Calculated properties

* Cd3ZnS4 (P-43m), (110) surface, ending in S over 2 Cd, from the bulk band edges: DFT-HSE06 EA 4.30 eV
* (0001)-oriented beta-AgBiSe$_2$ surface, terminated by half a layer of Ag over Se, from the bulk band edges: DFT-HSE06 EA 4.26 eV
* (10$\bar{1}$4)-oriented calcite-type InBO$_3$ surface, terminated by O over InBO, from the bulk band edges: DFT-HSE06 EA 3.76 eV
* (11$\bar{1}$)-oriented BiMoO$_4$F surface (#12), terminated by O over Mo, O and 2 O, from the bulk band edges: DFT-HSE06 EA 4.55 eV
* MgZnSi2As4 (I-4), (110) surface, ending in As over ZnSi, from the bulk band edges: DFT-HSE06 EA 3.82 eV
* V2SiO5 (Fddd), (001) surface, ending in half a plane of V over 2 O, from the bulk band edges: DFT-HSE06 EA 3.17 eV
* CsB5O8 (P21/c), (001) surface, ending in half a plane of O over 2 O, half a plane of B, B, half a plane of B, half a plane of O and O, from the bulk band edges: DFT-r2SCAN EA 2.12 eV
* Rb$_2$Mo$_3$O$_9$(SeO$_3$) (#173), (10$\bar{1}$0) face, terminated by half a layer of O over half a layer of O and O, from the bulk band edges: DFT-r2SCAN EA 4.54 eV
* (001)-oriented BaNi$_2$S$_4$ surface (#11), terminated by Ba (out of BaS) over S (out of BaS) and S, from the bulk band edges: DFT-r2SCAN EA 2.17 eV
* (11$\bar{2}$0)-oriented ScAlCO surface (#186), terminated by ScAlCO over ScAlCO, from the bulk band edges: DFT-HSE06 EA 2.39 eV
* (111)-oriented Cu$_2$CdSiSeS$_3$ surface (#8), terminated by Cu over S, from the bulk band edges: DFT-r2SCAN EA 4.05 eV
* (11$\bar{2}$3)-oriented huntite-type HoAl$_3$(BO$_3$)$_4$ surface, terminated by half a layer of O over Al (out of Al$_2$BO), B, 2 O (out of 3 O), half a layer of O, O, half a layer of B, Al, 2 O, 2 O, Al$_2$B (out of Al$_2$BO) and B, from the bulk band edges: DFT-r2SCAN (remark: 4f levels left out) EA 1.47 eV
* Cu3In3SiSe8 (P-4), (110) surface, ending in 2 Se over CuInSi, from the bulk band edges: DFT-HSE06 EA 4.41 eV
* (101)-oriented Rb$_2$Co$_3$S$_4$ surface (#72), terminated by S over S, from the bulk band edges: DFT-r2SCAN EA 3.56 eV
* (110)-oriented NaCl-type CsF surface, terminated by half a layer of CsF over CsF, from the bulk band edges: DFT-r2SCAN EA -0.35 eV
* (101)-oriented CdZn$_2$Se$_3$ surface (#9), terminated by Se over CdZn$_2$Se, from the bulk band edges: r2SCAN+rVV10 EA 4.37 eV
* BiCr3(BO3)4 (R32), (11-23) surface, ending in half a plane of O over half a plane of Cr, B, 2 O (out of 3 O), half a plane of O, O, half a plane of B, Cr, 2 O, 2 O, B (out of BO) and 2 Cr, from the bulk band edges: DFT-HSE06 EA 2.61 eV
* K2SrCu(NO2)6 (Fmmm), (100) surface, ending in N over K2O4, from the bulk band edges: DFT-r2SCAN EA 4.12 eV
* (10$\bar{1}$)-oriented Sn$_2$TeSe$_6$ surface (#12), terminated by Se over half a layer of Se, Te, half a layer of Se and Sn, from the bulk band edges: DFT-HSE06 EA 5.27 eV
* (31$\bar{1}$)-oriented La$_2$Ti$_3$O$_9$ surface (#12), terminated by La$_2$O$_3$ over Ti$_3$O$_6$, from the bulk band edges: DFT-HSE06 EA 1.88 eV
* (100)-oriented CrF$_4$ surface (#15), terminated by F over F and CrF, from the bulk band edges: r2SCAN+U+rVV10 EA 8.07 eV
* (001)-oriented TlAlI$_4$ surface (#14), terminated by I over I and TlAl, from the bulk band edges: r2SCAN+rVV10 EA 2.99 eV
* (021)-oriented YAl$_7$N$_8$ surface (#8), terminated by YAl$_3$N$_4$ over N, from the bulk band edges: DFT-HSE06 EA 0.24 eV
* (100)-oriented ideal β-cristobalite SiO$_2$ surface, terminated by half a layer of O over Si, from the bulk band edges: DFT-r2SCAN EA 1.36 eV [experiment: SiO2 (amorphous): electron affinity = 0.9 eV (300 K, approximate)]
* (010)-oriented ScWO$_4$ surface (#65), terminated by O over ScWO$_2$, from the bulk band edges: r2SCAN+U EA 4.51 eV
* GeAs2Se4 (R-3m), (10-14) surface, ending in half a plane of Ge over Se, from the bulk band edges: DFT-HSE06 EA 4.26 eV
* (001)-oriented Na$_2$Ni(SeO$_4$)$_2$·2H$_2$O surface (#2), terminated by O$_2$H over H, from the bulk band edges: r2SCAN+U EA 3.43 eV
* (111)-oriented half-Heusler YPdSb surface (#216), terminated by Y over Pd, from the bulk band edges: DFT-r2SCAN EA 2.73 eV
* (11$\bar{2}$0)-oriented AgTi$_2$(PO$_4$)$_3$ surface (#167), terminated by 4 O over P and 2 P, from the bulk band edges: DFT-HSE06 EA 6.30 eV
* (001)-oriented ordered Cu$_3$Ta$_{0.5}$Nb$_{0.5}$S$_4$ surface (#115), terminated by half a layer of Cu over 4 S, from the bulk band edges: DFT-r2SCAN EA 2.87 eV
* (101)-oriented ordered Cd$_{0.5}$Zn$_{0.5}$Te surface (#122), terminated by half a layer of Te over Zn, from the bulk band edges: r2SCAN+rVV10 EA 4.42 eV
* (01$\bar{1}$2)-oriented KIn$_3$Cr$_2$O$_8$(OH)$_6$ surface (#166), terminated by 2 O over 2 H, KIn, 2 H, 2 O, O, 2 O, O and CrH, from the bulk band edges: DFT-HSE06 EA 4.49 eV